According to LAK on r2SCAN geometries, an In atom (bonded to 5 O; 3.44 Å from the defect) at interstitial H (charge +1; as a hydroxyl; nearest metals In at 2.5 Å, In at 2.5 Å, In at 2.8 Å, In at 3.0 Å and In at 3.3 Å) in amorphous In-Ga-Zn oxide (In:Ga:Zn = 4:1:1) (remark: such values missed their lab check, which had only other elements; a learned potential made the glass) has a C_Q(¹¹⁵In) of 238 MHz.
According to r2SCAN with semicore states, an In atom (bonded to 6 O at 2.10 to 2.30 Å) (the higher in coupling of 2 such) in amorphous In-Zn oxide (In:Zn = 2:1) (defect-free, quenched sample 3) (remark: such values missed their lab check, which had only other elements; a learned potential made the glass) has a C_Q(¹¹⁵In) of 186 MHz.
At the HSE06 on r2SCAN geometries level, an In atom (bonded to 6 O; 3.54 Å from the defect) at interstitial H (charge -1; as a hydroxyl; nearest metals Ga at 2.3 Å, Ga at 2.5 Å, In at 2.6 Å, In at 3.1 Å and In at 3.2 Å) in amorphous In-Ga-Zn-O (In:Ga:Zn = 3:2:1) (remark: such values missed their lab check, which had only other elements; a learned potential made the glass; metals trap two of the electrons, and in HSE06 such forms are almost never as stable as charge +1; includes a lasting rearrangement of the glass) shows a C_Q(¹¹⁵In) of -203 MHz.
At the LAK on r2SCAN geometries level, an In atom (with a share of the trapped electrons; neighbours O at 2.09, 2.13, 2.27 and 2.29 Å; nearest metal In at 2.82 Å; 2.5 Å from the defect) at interstitial H (charge -1; as a hydroxyl; nearest metals In at 2.5 Å, In at 2.6 Å, In at 2.8 Å, In at 2.9 Å and In at 3.3 Å) in amorphous In2O3 (remark: such values missed their lab check, which had only other elements; a learned potential made the glass; it may ionize in a larger cell; metals trap two of the electrons, and in HSE06 such forms are almost never as stable as charge +1) shows a C_Q(¹¹⁵In) of 158 MHz and an asymmetry ηQ of the quadrupole coupling tensor of 0.65.
According to LAK on r2SCAN geometries, an In atom (bonded to 6 O; 3.31 Å from the defect) at an O vacancy (charge +2; the missing O was bonded to 2 In and 2 Zn; nearest metals In at 2.1 Å, Zn at 2.4 Å, In at 2.5 Å, Zn at 2.7 Å and Zn at 2.9 Å) in amorphous In-Ga-Zn oxide (In:Ga:Zn = 5:1:3) (remark: such values missed their lab check, which had only other elements; a learned potential made the glass; includes a lasting rearrangement of the glass) has a C_Q(¹¹⁵In) of -167 MHz.
At the r2SCAN with semicore states level, an In atom (bonded to 6 O at 2.12 to 2.23 Å) in amorphous indium zinc oxide with an atomic In:Zn ratio of 5:1 (defect-free, quenched sample 7) (remark: such values missed their lab check, which had only other elements; a learned potential made the glass) shows a C_Q(¹¹⁵In) of 183 MHz.
At the LAK on r2SCAN geometries level, an In atom (bonded to 6 O; 3.27 Å from the defect) at interstitial H (charge +1; as a hydroxyl; nearest metals Ga at 2.4 Å, Ga at 2.5 Å, In at 2.6 Å, Ga at 2.9 Å and In at 3.3 Å) in amorphous indium gallium oxide with an atomic In:Ga ratio of 1:2 (remark: such values missed their lab check, which had only other elements; a learned potential made the glass; includes a lasting rearrangement of the glass) shows a C_Q(¹¹⁵In) of 192 MHz.